SnO$_2$:Mn (P42/mnm, 4.17% of the Sn sublattice, [Mn] = 1.1×10²¹ cm⁻³) (regularly spaced neutral dopants, constrained to the pristine r2SCAN cell, no SO coupling) was studied in r²SCAN (remark: not checked against measurements), where its Mn share of the CB edge equals 2.4 % and its spin splitting at the bottom of the conduction band (E$_{minority}$ − E$_{majority}$) equals 0.018 eV.